{"formula": "As2 Be4 S1", "sg": "No. 115", "case": "(116) facet", "xc": "r2SCAN+rVV10", "surface energy [J m⁻²]": 0.8}
{"formula": "A-site-ordered perovskite BiCu3Fe4O12", "case": "(111) facet", "xc": "DFT (r2SCAN)", "surface energy [J m⁻²]": 1.2}
{"formula": "Mn2IrPt", "sg": "P4/mmm", "case": "(212) surface", "xc": "DFT (r2SCAN)", "surface energy [J m⁻²]": 2.2}
{"formula": "BiIr2O6", "sg": "P-31m", "case": "(0001) surface", "xc": "DFT (r2SCAN)", "remark": "may be polar", "surface energy [J m⁻²]": 0.8}
{"formula": "Ti3BC2", "sg": "Cmcm", "case": "(111) surface", "xc": "DFT (r2SCAN)", "surface energy [J m⁻²]": 2.0}
{"formula": "Ca2 Nb1 O7 Ru1", "sg": "No. 46", "case": "(001) facet", "xc": "DFT (r2SCAN)", "surface energy [J m⁻²]": 1.2}
{"formula": "FeScO3", "sg": "P63/mmc", "case": "(10-10) surface", "xc": "r2SCAN+U", "surface energy [J m⁻²]": 1.3}
{"formula": "Cu1 Hf1 Pt1", "sg": "No. 63", "case": "(130) facet", "xc": "DFT (r2SCAN)", "surface energy [J m⁻²]": 1.8}